We ran SevenNet-0 (machine-learned potential) on bismuth aluminum oxide (BiAlO3) [Pcca, no. 54] and found that its energy of formation is -2.15 eV per atom. When TiAl2 [Pmmn] is calculated with r2SCAN, the energy of formation is -0.21 eV per atom. We ran PBEsol on scandium indium zinc selenide (ScInZnSe3) [P2_1/m, no. 11] and found that its energy of formation is -0.95 eV per atom. We ran HSE06 on Al6AsN5 [P31m, no. 157] (remark: doubtful: it includes the strain energy of another functional's geometry) and found that its energy of formation is -1.18 eV per atom. We ran PBEsol on Cs2PtSSe [Imm2, no. 44] and found that its energy of formation is -0.95 eV per atom. We ran SG4 on a 2D slab of Nb2Sn3S7Se3 [Cm, no. 8] (thickness 1 layer) (remark: doubtful: it includes the strain energy of another functional's geometry) and found that its energy of formation is -0.57 eV per atom. We ran r²SCAN+rVV10 on calcium manganese vanadium oxide (Ca2Mn2VO8) [C2, no. 5] (remark: doubtful: it includes the strain energy of another functional's geometry) and found that its energy of formation is -2.73 eV per atom. We ran r²SCAN+D3(BJ) on a 2D slab of vanadium chromium sulfide (V2CrS6) [C2/m, no. 12] (thickness 1 layer) and found that its energy of formation is -0.92 eV per atom.